Relaxed structures from a DFT study of interstitial Al at the C core of the Lomer edge dislocation in SiC (F-43m)

They can include metastable forms and reference structures, such as a clean host or a free molecule. Learned potentials proposed many of the starting structures, and made any amorphous part.

The defect in the dipole's cell (AlC280Si280, net moment 1 μB), relaxed in r2SCAN:
561
Lattice="15.3561 -15.482 -1.5404 15.3562 15.482 1.5401 0 0 12.3218" pbc="T T T"
Si 15.389 -13.788 0.01
C 17.018 -12.708 0.003
C 14.006 -12.595 0.021
Si 15.755 -9.394 0.003
Si 18.826 -9.448 0.001
Si 12.739 -9.328 0.002
Si 9.728 -9.226 0
C 20.415 -8.366 0.001
C 14.273 -8.274 0.001
C 17.309 -8.31 0.001
C 8.186 -8.215 -0.001
C 11.266 -8.224 0
Si 6.652 -5.176 0
Si 9.718 -5.176 0
Si 12.715 -5.086 0
Si 15.692 -5.006 0
Si 18.749 -4.981 0
Si 21.838 -5.006 0
Si 25.064 -4.875 0
C 8.186 -4.187 0
C 5.188 -4.069 0
C 11.183 -4.07 0
C 14.133 -3.916 0
C 17.156 -3.875 0
C 23.331 -3.909 0
C 20.233 -3.831 0
C 26.755 -3.759 0
Al 24.225 -1.15 -0.001
Si 7.051 -1.047 0
Si 9.339 -1.047 0
Si 4.222 -0.676 0
Si 12.178 -0.678 0
Si 1.219 -0.568 0
Si 15.209 -0.584 0
Si 18.281 -0.525 0
Si 28.939 -0.469 0
Si 21.407 -0.412 0
Si 26.176 -0.101 0
C 25.774 -1.194 1.438
C 15.123 -14.883 1.54
Si 17.148 -11.622 1.546
C 18.772 -10.56 1.544
C 15.691 -10.474 1.55
C 12.688 -10.378 1.544
Si 8.184 -7.202 1.54
Si 11.263 -7.203 1.541
Si 14.273 -7.208 1.542
Si 17.303 -7.205 1.544
Si 23.52 -7.207 1.544
C 6.642 -6.191 1.54
C 9.727 -6.191 1.541
C 12.763 -6.132 1.541
C 15.765 -6.095 1.542
C 18.83 -6.096 1.546
Si 8.189 -3.184 1.541
Si 5.266 -3.026 1.541
Si 11.113 -3.027 1.541
Si 14.005 -2.83 1.54
Si 17.02 -2.772 1.539
Si 20.087 -2.707 1.546
Si 23.098 -2.69 1.464
Si 26.957 -2.602 1.513
C 6.781 -2.054 1.54
C 9.6 -2.055 1.541
C 3.961 -1.758 1.54
C 12.423 -1.761 1.54
C 15.415 -1.672 1.54
C 18.455 -1.619 1.538
C 28.664 -1.573 1.531
Si 6.262 1.44 1.541
Si 10.132 1.439 1.541
Si 3.094 1.609 1.543
Si 13.31 1.601 1.541
Si 16.394 1.662 1.542
Si 19.417 1.747 1.544
Si 22.274 2.034 1.544
C 8.194 2.414 1.541
C 4.809 2.662 1.541
C 11.585 2.661 1.541
C 14.747 2.76 1.541
C 17.802 2.822 1.541
C 20.714 3.006 1.534
C 26.42 3.043 1.544
C 23.556 3.282 1.529
Si 6.618 5.949 1.541
Si 9.748 5.958 1.541
Si 12.897 6.049 1.541
Si 15.98 6.083 1.54
Si 18.996 6.145 1.539
Si 22.003 6.252 1.539
C 8.178 7.117 1.541
C 11.293 7.144 1.54
C 14.416 7.181 1.54
C 17.459 7.205 1.54
C 20.464 7.256 1.539
Si 19.008 10.398 1.54
Si 12.913 10.549 1.54
Si 16.016 10.488 1.54
C 14.547 11.628 1.54
C 17.588 11.57 1.54
Si 14.115 -11.534 1.559
Si 20.396 -7.236 1.555
C 21.921 -6.091 1.564
C 21.512 -1.52 1.556
Si 27.784 1.855 1.59
Si 24.867 2.068 1.557
Si 15.346 -13.806 3.085
C 16.993 -12.718 3.083
C 13.951 -12.632 3.089
Si 15.755 -9.391 3.087
Si 18.826 -9.448 3.088
Si 12.736 -9.325 3.084
Si 9.724 -9.227 3.081
C 20.416 -8.369 3.092
C 14.272 -8.272 3.083
C 17.311 -8.308 3.086
C 8.184 -8.215 3.08
C 11.263 -8.223 3.081
Si 6.651 -5.175 3.081
Si 9.72 -5.175 3.081
Si 12.72 -5.085 3.081
Si 15.706 -5.001 3.082
Si 18.779 -4.971 3.086
Si 21.91 -4.904 3.084
Si 25.106 -4.84 3.055
C 8.186 -4.187 3.081
C 5.186 -4.069 3.081
C 11.186 -4.069 3.081
C 14.142 -3.915 3.081
C 17.179 -3.871 3.081
C 20.279 -3.816 3.087
C 23.472 -3.691 3.068
C 26.76 -3.749 3.056
Si 7.045 -1.046 3.081
Si 9.337 -1.045 3.081
Si 4.202 -0.677 3.081
Si 12.182 -0.679 3.081
Si 1.169 -0.573 3.081
Si 15.221 -0.585 3.081
Si 18.31 -0.523 3.081
Si 28.803 -0.488 3.082
Si 21.482 -0.387 3.085
Si 25.661 -0.309 3.057
C 5.918 0.38 3.08
C 10.469 0.378 3.081
C 2.833 0.523 3.081
C 13.558 0.516 3.081
C 16.636 0.575 3.082
C 19.727 0.662 3.082
C 27.423 0.731 3.098
C 22.73 1.014 3.073
C 24.388 1.048 3.078
Si 8.192 3.586 3.082
Si 4.923 3.766 3.083
Si 11.461 3.768 3.081
Si 14.597 3.854 3.082
Si 17.649 3.91 3.081
Si 20.612 4.071 3.077
Si 26.49 4.095 3.088
Si 23.547 4.258 3.076
C 6.602 4.789 3.083
C 9.777 4.794 3.082
C 12.963 4.929 3.081
C 16.061 4.99 3.081
C 19.058 5.086 3.078
C 22.017 5.241 3.076
C 25.073 5.248 3.078
Si 11.288 8.297 3.08
Si 14.406 8.295 3.08
Si 17.449 8.276 3.081
Si 20.462 8.278 3.08
C 12.865 9.419 3.079
C 15.953 9.395 3.081
C 18.961 9.351 3.081
C 9.723 9.46 3.08
Si 14.713 12.733 3.079
Si 17.73 12.657 3.081
C 16.333 13.824 3.078
C 15.092 -14.896 4.621
Si 17.139 -11.627 4.622
Si 14.097 -11.55 4.621
C 18.766 -10.564 4.624
C 15.679 -10.482 4.622
C 12.681 -10.38 4.621
Si 8.184 -7.202 4.621
Si 11.264 -7.201 4.621
Si 14.278 -7.204 4.622
Si 17.316 -7.198 4.623
Si 20.422 -7.211 4.625
Si 23.54 -7.19 4.619
C 6.641 -6.191 4.621
C 9.728 -6.191 4.621
C 12.767 -6.131 4.621
C 15.774 -6.091 4.622
C 18.849 -6.086 4.626
C 21.969 -6.04 4.628
Si 8.188 -3.183 4.621
Si 5.257 -3.025 4.621
Si 11.118 -3.025 4.621
Si 14.025 -2.829 4.621
Si 17.071 -2.768 4.62
Si 20.223 -2.681 4.619
Si 26.847 -2.65 4.61
Si 23.526 -2.521 4.599
C 6.775 -2.054 4.621
C 9.602 -2.055 4.621
C 3.943 -1.76 4.62
C 12.434 -1.762 4.621
C 15.445 -1.675 4.62
C 18.532 -1.619 4.619
C 28.556 -1.596 4.615
C 21.738 -1.491 4.618
C 25.345 -1.462 4.589
Si 6.251 1.438 4.622
Si 10.133 1.438 4.622
Si 3.072 1.603 4.622
Si 13.313 1.6 4.622
Si 16.399 1.66 4.622
Si 19.421 1.746 4.622
Si 27.695 1.782 4.635
Si 22.258 2.051 4.617
Si 24.844 2.067 4.621
C 8.193 2.414 4.622
C 4.798 2.659 4.622
C 11.586 2.66 4.622
C 14.749 2.759 4.622
C 17.803 2.822 4.622
C 20.702 3.019 4.618
C 26.397 3.041 4.623
C 23.544 3.294 4.616
Si 6.621 5.949 4.625
Si 9.75 5.958 4.622
Si 12.897 6.051 4.621
Si 15.979 6.084 4.621
Si 18.996 6.144 4.62
Si 22.003 6.249 4.619
C 8.182 7.118 4.625
C 11.294 7.146 4.621
C 14.416 7.183 4.621
C 17.459 7.205 4.621
C 20.464 7.254 4.62
Si 19.005 10.399 4.621
Si 16.012 10.49 4.621
Si 12.915 10.555 4.612
C 14.539 11.629 4.618
C 17.584 11.571 4.621
Si 15.346 -13.807 6.157
C 16.992 -12.72 6.159
C 13.951 -12.632 6.152
Si 15.758 -9.391 6.156
Si 18.831 -9.444 6.159
Si 12.738 -9.325 6.158
Si 9.724 -9.227 6.161
C 20.428 -8.357 6.16
C 14.275 -8.272 6.16
C 17.314 -8.307 6.159
C 8.184 -8.215 6.162
C 11.264 -8.223 6.161
Si 6.65 -5.174 6.161
Si 9.721 -5.174 6.161
Si 12.725 -5.083 6.161
Si 15.717 -4.998 6.161
Si 18.804 -4.957 6.161
Si 21.955 -4.872 6.161
Si 25.121 -4.851 6.161
C 8.186 -4.186 6.161
C 5.183 -4.068 6.161
C 11.19 -4.069 6.161
C 14.151 -3.914 6.161
C 17.197 -3.868 6.161
C 20.318 -3.798 6.161
C 26.759 -3.77 6.161
C 23.539 -3.668 6.161
Si 7.041 -1.045 6.161
Si 9.337 -1.044 6.161
Si 4.191 -0.678 6.161
Si 12.187 -0.68 6.161
Si 1.146 -0.578 6.161
Si 15.232 -0.587 6.161
Si 18.333 -0.524 6.161
Si 28.756 -0.507 6.161
Si 21.532 -0.381 6.161
Si 25.556 -0.367 6.161
C 5.911 0.377 6.161
C 10.471 0.377 6.161
C 2.818 0.519 6.161
C 13.563 0.515 6.161
C 16.646 0.572 6.161
C 19.744 0.66 6.161
C 27.355 0.685 6.161
C 22.728 1.041 6.161
C 24.369 1.053 6.161
Si 8.192 3.585 6.162
Si 4.919 3.764 6.162
Si 11.461 3.769 6.162
Si 14.597 3.854 6.161
Si 17.648 3.911 6.161
Si 20.609 4.073 6.161
Si 26.483 4.092 6.161
Si 23.542 4.259 6.161
C 6.603 4.788 6.163
C 9.778 4.795 6.162
C 12.963 4.931 6.162
C 16.06 4.991 6.161
C 19.055 5.088 6.161
C 22.013 5.243 6.161
C 25.069 5.249 6.161
Si 11.291 8.304 6.157
Si 14.405 8.298 6.159
Si 17.448 8.276 6.161
Si 20.462 8.277 6.161
C 12.866 9.426 6.157
C 15.952 9.397 6.162
C 18.96 9.351 6.162
C 9.736 9.481 6.152
Si 14.654 12.731 6.159
Si 17.705 12.659 6.16
C 16.289 13.818 6.159
C 15.123 -14.884 7.702
Si 17.149 -11.623 7.694
Si 14.116 -11.535 7.682
C 18.772 -10.562 7.696
C 15.691 -10.475 7.692
C 12.688 -10.378 7.697
Si 8.185 -7.201 7.701
Si 11.266 -7.201 7.7
Si 14.279 -7.206 7.699
Si 17.315 -7.2 7.697
Si 20.422 -7.211 7.696
Si 23.54 -7.191 7.702
C 6.642 -6.191 7.701
C 9.729 -6.191 7.701
C 12.768 -6.131 7.7
C 15.775 -6.092 7.699
C 18.849 -6.087 7.696
C 21.969 -6.04 7.694
Si 8.188 -3.183 7.701
Si 5.257 -3.024 7.701
Si 11.118 -3.025 7.701
Si 14.025 -2.829 7.701
Si 17.071 -2.768 7.702
Si 20.223 -2.681 7.703
Si 26.847 -2.65 7.712
Si 23.526 -2.522 7.723
C 6.775 -2.055 7.701
C 9.602 -2.055 7.701
C 3.943 -1.76 7.702
C 12.434 -1.762 7.701
C 15.445 -1.675 7.702
C 18.531 -1.619 7.703
C 28.556 -1.596 7.707
C 21.738 -1.492 7.704
C 25.345 -1.462 7.733
Si 6.252 1.437 7.7
Si 10.133 1.438 7.701
Si 3.072 1.602 7.7
Si 13.313 1.6 7.7
Si 16.399 1.66 7.7
Si 19.421 1.746 7.7
Si 27.695 1.781 7.687
Si 22.258 2.05 7.705
Si 24.844 2.067 7.7
C 8.194 2.413 7.701
C 4.798 2.657 7.701
C 11.587 2.66 7.701
C 14.749 2.759 7.701
C 17.803 2.822 7.7
C 20.702 3.019 7.704
C 26.397 3.04 7.699
C 23.544 3.293 7.706
Si 6.627 5.954 7.701
Si 9.753 5.962 7.701
Si 12.896 6.054 7.701
Si 15.979 6.085 7.701
Si 18.995 6.144 7.702
Si 22.003 6.249 7.703
C 8.189 7.127 7.701
C 11.294 7.152 7.701
C 14.415 7.185 7.701
C 17.458 7.206 7.702
C 20.464 7.254 7.702
Si 19.002 10.4 7.701
Si 16.008 10.493 7.701
Si 12.916 10.55 7.701
C 14.53 11.629 7.701
C 17.578 11.572 7.701
Si 15.389 -13.788 9.232
C 17.018 -12.708 9.238
C 14.006 -12.595 9.221
Si 15.757 -9.394 9.236
Si 18.828 -9.449 9.234
Si 12.74 -9.327 9.238
Si 9.728 -9.226 9.241
C 20.418 -8.369 9.23
C 14.275 -8.274 9.239
C 17.312 -8.309 9.237
C 8.186 -8.215 9.242
C 11.267 -8.223 9.241
Si 6.651 -5.175 9.241
Si 9.72 -5.175 9.241
Si 12.721 -5.085 9.241
Si 15.706 -5.002 9.24
Si 18.779 -4.972 9.236
Si 21.91 -4.905 9.237
C 8.187 -4.187 9.241
C 5.186 -4.068 9.241
C 11.187 -4.069 9.241
C 14.143 -3.915 9.241
C 17.179 -3.872 9.241
C 20.278 -3.816 9.235
Si 7.045 -1.046 9.241
Si 9.337 -1.045 9.241
Si 4.202 -0.677 9.241
Si 12.182 -0.679 9.241
Si 1.169 -0.573 9.242
Si 15.221 -0.585 9.241
Si 18.31 -0.523 9.241
Si 28.803 -0.488 9.24
Si 21.482 -0.388 9.237
C 5.918 0.379 9.242
C 10.469 0.378 9.241
C 2.834 0.523 9.242
C 13.558 0.516 9.241
C 16.636 0.574 9.24
C 19.727 0.662 9.24
C 27.423 0.731 9.224
C 22.73 1.014 9.248
C 24.388 1.048 9.244
Si 8.194 3.586 9.24
Si 4.924 3.765 9.238
Si 11.462 3.769 9.24
Si 14.597 3.854 9.24
Si 17.649 3.91 9.24
Si 20.613 4.07 9.245
Si 26.491 4.095 9.234
Si 23.547 4.258 9.246
C 6.606 4.789 9.238
C 9.779 4.795 9.24
C 12.963 4.931 9.241
C 16.061 4.991 9.241
C 19.058 5.086 9.244
C 22.017 5.241 9.246
C 25.073 5.248 9.243
Si 11.291 8.304 9.246
Si 14.405 8.298 9.243
Si 17.448 8.277 9.241
Si 20.462 8.279 9.241
C 12.866 9.426 9.246
C 15.951 9.397 9.241
C 18.96 9.352 9.241
Si 14.654 12.731 9.244
Si 17.705 12.659 9.242
C 16.289 13.818 9.243
Si 25.106 -4.84 9.267
C 23.472 -3.692 9.254
C 26.76 -3.75 9.266
Si 25.661 -0.309 9.265
C 9.736 9.481 9.251
Si 27.783 1.854 10.732
C 15.195 -14.864 10.782
Si 17.155 -11.62 10.781
Si 14.12 -11.534 10.781
C 18.775 -10.559 10.78
C 15.694 -10.476 10.781
C 12.692 -10.38 10.781
Si 8.185 -7.201 10.781
Si 11.264 -7.203 10.781
Si 14.274 -7.209 10.781
Si 17.304 -7.206 10.779
Si 20.396 -7.236 10.767
Si 23.52 -7.207 10.778
C 6.642 -6.191 10.781
C 9.728 -6.191 10.781
C 12.764 -6.132 10.781
C 15.765 -6.095 10.78
C 18.83 -6.097 10.777
C 21.921 -6.091 10.758
Si 8.19 -3.184 10.781
Si 5.266 -3.026 10.782
Si 11.113 -3.027 10.781
Si 14.006 -2.83 10.781
Si 17.02 -2.772 10.783
Si 20.086 -2.708 10.776
Si 26.957 -2.602 10.809
C 6.781 -2.054 10.782
C 9.6 -2.055 10.781
C 3.962 -1.758 10.782
C 12.423 -1.761 10.782
C 15.415 -1.673 10.782
C 18.455 -1.62 10.784
C 28.665 -1.573 10.79
C 21.511 -1.52 10.766
Si 6.263 1.439 10.78
Si 10.132 1.439 10.781
Si 3.094 1.609 10.779
Si 13.31 1.601 10.781
Si 16.394 1.662 10.78
Si 19.416 1.747 10.778
Si 22.274 2.034 10.777
Si 24.867 2.068 10.765
C 8.195 2.414 10.781
C 4.809 2.661 10.78
C 11.585 2.661 10.781
C 14.747 2.76 10.781
C 17.802 2.822 10.781
C 20.714 3.006 10.787
C 26.42 3.042 10.778
C 23.556 3.282 10.792
Si 6.622 5.949 10.778
Si 9.751 5.958 10.78
Si 12.897 6.05 10.782
Si 15.98 6.084 10.781
Si 18.996 6.145 10.782
Si 22.004 6.252 10.783
C 8.183 7.118 10.778
C 11.294 7.145 10.782
C 14.416 7.182 10.782
C 17.459 7.206 10.782
C 20.464 7.256 10.782
Si 19.005 10.399 10.781
Si 16.012 10.491 10.781
Si 12.915 10.555 10.79
C 14.539 11.629 10.785
C 17.583 11.571 10.782
Si 23.098 -2.69 10.857
C 25.775 -1.194 10.884
C 5.93 0.382 12.322
C 10.467 0.379 12.322
C 2.862 0.529 12.322
C 13.552 0.518 12.322
C 16.624 0.577 12.322
C 19.705 0.661 12.322
C 27.674 0.883 12.322
C 22.729 0.973 12.322
C 24.497 1.026 12.322
Si 8.193 3.586 12.322
Si 4.927 3.767 12.321
Si 11.461 3.768 12.322
Si 14.597 3.854 12.322
Si 17.65 3.91 12.322
Si 20.616 4.07 12.322
Si 26.497 4.094 12.321
Si 23.551 4.262 12.322
C 6.604 4.789 12.321
C 9.777 4.794 12.322
C 12.964 4.929 12.322
C 16.062 4.989 12.322
C 19.06 5.085 12.322
C 22.019 5.242 12.322
C 25.078 5.248 12.321
Si 11.288 8.296 12.323
Si 14.406 8.295 12.323
Si 17.449 8.276 12.321
Si 20.462 8.279 12.321
C 12.865 9.419 12.324
C 15.953 9.395 12.321
C 18.961 9.351 12.321
C 9.723 9.46 12.323
Si 14.713 12.733 12.323
Si 17.73 12.657 12.322
C 16.333 13.824 12.325
